Computed values

According to r2SCAN, LuCdPO in R-3m, rhombohedral (on the lattice of LuZnPO) (remark: doubtful) has an ε_∞ (isotropic average) of 7.981 and a mean long-wavelength refractive index of 2.825.
At the PBEsol level, Mg3CuAl3Si2 in P-62m, hexagonal shows an enthalpy of formation of -0.15 eV per atom.
At the HSE06 level, Ti3MoSi2 in Fmm2 (+2% uniaxial strain along [010]) shows a theoretical E_gap of 0.00 eV.
At the PBEsol level, SrAu2AgGe in Imm2, orthorhombic shows an enthalpy of formation of -0.43 eV per atom.